## C₁₆H₁₀N₄ (space group P1̄)
r2SCAN+rVV10 results
distance to the next valence band: 0.67 eV

## Sr₃LaMg₄ (space group P4/mmm)
DFT (r2SCAN) results
formation energy: -0.06 eV/atom

## Au7Zn2Al (space group P3m1)
DFT (r2SCAN) results
colour CIELAB (L*): 93
colour CIELAB (a*): -1
colour CIELAB (b*): 12
colour CIELAB (C*): 12

## La₂PdCu₃Sb₄ (space group P4̄m2)
DFT (r2SCAN) results
colour CIELAB (L*): 79
colour CIELAB (a*): -1
colour CIELAB (b*): 2
colour CIELAB (C*): 2